Calculated properties

* K9V2P4F5 (I4mm): r2SCAN (remark: the magnetic order is undecided) magnetic moment 0.1 μ_B/atom
* LuZn3 (Cmcm): r2SCAN magnetic moment 0.0 μ_B/atom
* NdRuSi (P4/nmm): r2SCAN (remark: 4f moments left out) magnetic moment 0.0 μ_B/atom
* Rb2Mg3SiAs4 (C222): r2SCAN magnetic moment 0.0 μ_B/atom